With r2SCAN+U, scaled to measurement, we obtain for SrMg2N2 [P-3m1] a Mn²⁺ emission energy (r2SCAN+U) of 2.02 eV. With r2SCAN, we obtain for Co₄Y₃B₄N₃ [I4/mmm] a density of 6.47 g/cc, a ΔE vs. competing phases of 34 meV/atom, an atomisation energy per atom of 6.02 eV per atom and a density of states at the Fermi level of 0.22 per eV per atom. With r2SCAN, we obtain for Ga₃Au₆Sr₂ [R3̄c] a total magnetic moment per atom of 0.0 Bohr magnetons per atom. Calculations on a (310)-oriented surface of ZrSc₄N₄ [I4/m] with r2SCAN+rVV10 yield a WF of 2.6 eV. Calculations on SnHgCu₂Te₂S₂ [C2] with r2SCAN+rVV10 yield an enthalpy of formation of -0.3 eV per atom. With r2SCAN, we obtain for a neutral bismuth-site vacancy (V_Bi) in Ca₂BiO₆As [Cmc2₁] (Bi-rich chemical potentials) a formation enthalpy of 6.6 eV. With r2SCAN, we obtain for ordered Ba₀.₂Sr₀.₈O [C2/m] a shear elastic modulus of 53 GPa and an elastic modulus (E) of 133 GPa. With r2SCANh, we obtain for monoclinic Ga₂S₃ [Cc] an enthalpy of formation of -0.8 eV per atom. When it is measured, the formation enthalpy is -122.8 kcal/mol (298 K).